Calculated properties

formula & space group & theory & remark & CBM effective mass [m0] \\
\hline
SrCO3 & R3m & HSE12s & - & 0.76 \\
ordered GaP$_{0.8}$Sb$_{0.2}$ & R3m, No. 160 & r2SCAN & doubtful: the gap is so narrow that the bands may be inverted & 0.19 \\
Sn$_{2}$HfSiO$_{8}$ & C2/m, No. 12 & AM05 & - & 0.31 \\
ordered In$_{0.8}$Al$_{0.2}$P$_{0.8}$As$_{0.2}$ & I$\bar{4}$m2, No. 119 & PBEsol & - & 0.07 \\
RbKSe & Pnma, No. 62 & mBEEF & - & 0.32 \\
Al4P2AsSb & Pmm2 & r2SCAN & - & 0.28 \\
Tl$_{3}$IBr$_{2}$ & Immm, No. 71 & LDA (VWN) & doubtful & 0.30 \\
CdIn$_{2}$SiN$_{4}$ & I$\bar{4}$2m, No. 121 & PBEsol & - & 0.12 \\
ordered AlAs$_{0.8}$Sb$_{0.2}$ & Imm2, No. 44 & r2SCAN & - & 0.32 \\
Cd4PbSTe4 & R3m & TASK & - & 0.32 \\
Zn$_{2}$Ge$_{3}$O$_{8}$ & C2/m, No. 12 & r2SCAN & - & 0.29 \\
Tl$_{3}$ClBr$_{2}$ & P$\bar{3}$m1, No. 164 & TM & doubtful & 0.32 \\
LiSc2BiO6 & R3 & PBEsol & - & 0.72 \\
ordered Sc$_{0.2}$In$_{0.6}$Ga$_{0.2}$N & R3m, No. 160 & mTASK & - & 0.16 \\
ordered PbCdS$_{0.5}$Se$_{1.5}$ & Pm, No. 6 & PBEsol & doubtful & 0.20 \\
In3GaAlAs5 & R3m & r2SCAN & - & 0.04 \\